First-principles data

We ran HSE06 on r²SCAN geometries on an O atom (of a hydroxyl; neighbours In at 2.08 Å (which has 4 O), In at 2.31 Å (5 O); H at 0.968 Å; 0.97 Å from the defect) at interstitial H (charge -1; as a hydroxyl; nearest metals In at 2.7 Å, In at 2.8 Å, In at 2.9 Å, In at 3.2 Å and In at 3.7 Å) in amorphous In2O3 (a-In2O3) (remark: such values missed their lab check; a learned potential made the glass; metals trap two of the electrons, and in HSE06 such forms are almost never as stable as charge +1) and found that its quadrupole coupling C_Q of ¹⁷O is -6.35 MHz and its field-gradient asymmetry η is 0.62.
We ran RPBE//rev-vdW-DF2 on bond scission in Al(CH3)3* to give Al(CH3)2* and CH3* on Al-terminated Al3Ti(110) with a pre-existing Br adlayer of 8.6 atoms per nm² (surface cell area 1.4 nm²) (remark: the layer has a lower arrangement that the search missed; the surface itself rearranges; counts from the reactant's rearranged layer; the top may be too high, as its layer is in a higher form than the reactant's; may include a further rebuilding of the surface; any barrier to entering the layer is left out) and found that its energy of the transition state relative to the gas-phase reactant is 1.35 eV.
When Os on Ge's site in rutile GeO2 [P42/mnm] (charge +1, spin 3/2, about D2h symmetry, nucleus: Ge with 6 O at 1.87 to 1.95 Å, 3.48 Å from the atom with the most spin, mean of 4 alike) is calculated with HSE06 (remark: the ground state is unsure; the isotropic part lacks core polarization), the isotropic ⁷³Ge hyperfine coupling a is -1.20 MHz and the axial ⁷³Ge hyperfine coupling b (A∥ = a + 2b) is -0.14 MHz.
We ran rev-vdW-DF2 on the reaction Ru(Cp)* → Ru* + (Cp)* on Al/Ru-terminated RuAl(110) (remark: a much lower path may exist; DFT didn't follow the whole path) and found that its Ru-C distance in the transition state (breaking bond) is 2.72 Å, its magnitude of the transition state's imaginary frequency (rigid slab) is 94 cm-1, its net Bader charge on the adsorbate in the transition state is -1.20 e and its zero-point correction to the forward barrier is -0.11 eV.
We ran rev-vdW-DF2 on the band of the C-H stretch of CH bonded to two C and three Mo (the lower in wavenumber of 2 such; one mode per cell) at the reacting site after the step Pt(MeCp)Me3 → Pt(MeCp)Me2* + Me* on bare molybdenum (110) substrate (cell area 1.1 nm²) (remark: such values missed their lab check in r2SCAN+rVV10; other bonds also changed, which the equation doesn't show; the product may have lower forms) and found that its harmonic wavenumber is 2838 cm-1.
We ran PBEsol on r²SCAN+rVV10 geometries on a freestanding (100)-oriented HfO2 thin film 6 cation layers thick, cut from the ferroelectric orthorhombic Pca2_1 phase (P ∥ c, bare 1×2 slab cell, 2 Nd-for-Hf substitution(s) and 1 O vacancy per 51 Å², dopants mid-film) (remark: not checked against measurements; the doped film is only metastable; includes a rearrangement of a face) and found that its solution energy (taking up hexagonal Nd2O3 and giving off monoclinic HfO2) is 0.787 eV per Nd and its magnitude of the change on doping in the vacuum-level step is 0.70 eV.
When an N atom (bonded to 2 C and Zr, and to Ga of the surface; one of 2 alike) of intact adsorbed Zr(NMe2)4 on bare GaAs (110) substrate (at a coverage of 0.74/nm²) is calculated with HSE06 ΔSCF on r²SCAN+rVV10 geometries (remark: not checked against measurements), the core-level N 1s binding-energy shift (relative to N bonded to 2 C and Zr in gaseous Zr(NMe2)4) is 0.85 eV.
When P impurity at the coincidence interface of (111)-oriented Rh and (0001)-oriented Ti (1.00 nm² of interface per solute atom, supercell with 16:13 surface cells, rotation angle 13.9°, in-plane strains in Ti of 1.6% and 1.6%) is calculated with r2SCAN (remark: not checked against measurements; an idealized interface, with no sites tried inside the Ti), the segregation energy from a substitutional site in bulk Rh (negative if bound) (most stable site) is -0.95 eV.
When S migration by the interstitial mechanism in Mo2C [Pbcn] (at rest S takes a site of C and pushes that atom out) is calculated with PBEsol on rescaled r²SCAN geometries (remark: not checked against measurements; the lowest interstitial has a host atom off its site, which may take a high barrier to reach; in the undisturbed crystal it would dissolve less, bind to vacancies more strongly and perhaps move faster; reaching this path from the most stable site may cost more), the migration barrier for diffusion along [001] (without zero-point energy) is 1.29 eV and the migration barrier for diffusion along [001] (with zero-point energy from r2SCAN) is 1.27 eV.
When the reaction Zr(CF3COO)* + F* + CF3COOH(g) → Zr(CF3COO)2* + HF(g) at a top Zr atom (originally bonded to 6 F; already out on the surface, 6.4 Å from its lattice site) on fluorine-terminated m-ZrO2(-111) with a F surface density of 18.0 nm⁻² (1.33 nm² supercell with the surface rebuilt) is calculated with rev-vdW-DF2//r²SCAN+rVV10 (remark: not checked against measurements; a state may be metastable; the surface has many rebuilt forms, and lower ones may exist; the surface is metastable, as it has a lower form), the reaction energy of the ligand's uptake is -0.23 eV.
When the aqueous oxidation of the Ge-Ge bond of Ge(OGeH3)2(GeH3)-GeH3 (a cluster model of germanium under its native oxide) by HO2⁻ (3 further explicit waters, etchant at 1 mol/L, multistep oxidation) is calculated with r²SCAN-D4/SMD//B3LYP-D4 (remark: this method missed its lab check; ωB97M-V's barriers for Ge and SiGe are far above those from measured etch rates), the Gibbs energy barrier at 25 °C (largest rise from the reactants or any minimum reached first) is 28.5 kJ/mol and the log10 of the Eyring rate per bond in s⁻¹ (25 °C, 1 mol/L of etchant) is 7.8.
We ran rev-vdW-DF2 on SiHF3 adsorbate on the Si-terminated (021) surface of ZrSi2 (axis setting c < a < b) (remark: this method missed its lab check on binding energies) and found that its harmonic free energy of adsorption at 10 Pa (200 °C) is 0.89 eV, its harmonic free energy of adsorption at 10 Pa (300 °C) is 1.10 eV and its harmonic free energy of adsorption at 10 Pa (400 °C) is 1.31 eV.